Simulation summary

With r²SCAN shifted to the HSE06 gap, we obtain for CoThSb in F$\bar{4}$3m a long-wavelength index of refraction of 4.19, an optical permittivity ε$_{opt}$ of 17.5, a 589 nm refractive index of 6.38, a direct optical absorption onset E$_{onset}$ at 1 μm⁻¹ of 1.80 eV, a computed energy difference ΔE (absorption onset minus band gap) of 0.66 eV and a direct optical absorption onset E$_{onset}$ at 10 μm⁻¹ of 1.92 eV.
With r2SCAN, we obtain for Mn$_3$B in I$\bar{4}$ a heat of formation of -0.15 eV atom⁻¹.
Calculations on NiNbS$_2$ in P2$_1$/c with r²SCAN+rVV10 yield an intraband plasma frequency of 0.94 eV, a root-mean-square Fermi velocity of 2.12 ×10⁵ m/s, a ρ$_{0λ}$ product of 128 ×10⁻¹⁶ Ω m², a min. plasma freq. of 0.36 eV, a max. plasma freq. of 1.43 eV and a ρλ product along the best axis of 58.6 ×10⁻¹⁶ Ω m².
Calculations on Zn$_5$Ir$_6$Zr in Cmmm with r2SCAN yield a worst-axis ρ$_{0λ}$ of 12.5 ×10⁻¹⁶ Ω m².
Calculations on La4C2Se in R-3m with r²SCAN+rVV10 yield an interband imaginary permittivity ε″ at 3 eV of 7.6 and an interband imaginary permittivity ε″ at 5 eV of 6.8.
With r²SCAN+rVV10, we obtain for C$_{12}$H$_{23}$PSe in P$\bar{1}$ a splitting of the top two valence bands of 0.00 eV.
Calculations on MoPaK$_2$O$_6$ in I4/mmm with r2SCAN yield an electron band mass of 1.30 m₀.
With r2SCAN, we obtain for Ru-99 Mossbauer data on GaZnCuRu in F$\bar{4}$3m a Ru IS vs. Ru metal of -0.53 mm/s and a Ru quadrupole coupling constant of 0.00 mm/s.
Calculations on KGeAsSe3 in P21/m with r²SCAN+rVV10 yield an effective hole mass parallel to b of 0.23 m₀, an effective hole mass 9° away from the [101] direction of 1.3 m₀ and an effective hole mass 5° away from the [10$\bar{1}$] direction of 3.2 m₀.
Calculations on RhRuBaAs$_2$ in I$\bar{4}$m2 with r2SCAN (remark: metallic, and in good metals electrons carry most of the heat) yield a Pugh's ratio B/G of 1.92, a compressional wave velocity of 4.41 km s⁻¹, a transverse speed of sound of 2.44 km s⁻¹, a v$_m$ of 2.72 km s⁻¹, a θ$_{Debye}$ of 291 K and a lower limit of lattice thermal conductivity of 0.67 W m-1 K-1.
Calculations on AsPS$_3$ in Ima2 with r²SCAN+rVV10 yield a number of 4s electrons per arsenic atom in filled states of 1.8, an As 4s-band center vs. VBM (occupied states) of -10.04 eV, a number of 4p electrons per arsenic atom in filled states of 2.7, a number of 3p electrons per phosphorus atom in filled states of 2.9, a number of 3p electrons per sulfur atom in filled states of 4.4 and a S 3p-band center vs. VBM (occupied states) of -2.70 eV.
With r2SCAN, we obtain for Au7Zn2Al in C2/c a computed band-gap energy of 0.00 eV.
With r2SCAN, we obtain for La3Pt2Ga3 in P-62m a modulus of the gallium nuclear quadrupole coupling e²Qq/h of 19.8 MHz and a highest-frequency Ga NQR line of 9.96 MHz.
With r2SCAN, we obtain for Ru$_3$FeLa$_4$As$_4$O$_4$ in P$\bar{4}$2m a computed band-gap energy of 0.00 eV.
Calculations on Pa$_2$Rb$_3$S$_5$Br$_2$ in I4/mmm with r²SCAN+rVV10 yield an atomic volume of 32.2 Å³ per atom.
Calculations on Mg3Pd in Cmcm with r2SCAN yield a spectral extent of optical hyperbolicity of 0.00 eV and an average imaginary part of the interband relative permittivity (800–2500 nm) of 37.